Calculations on AlB6As7 in R3, No. 146 with GFN1-xTB (tight binding) yield a θD from elastic constants of 594.7 K.
With GFN1-xTB (tight binding), we obtain for Al4NP2As in Pm, No. 6 a θD from elastic constants of 433.2 K.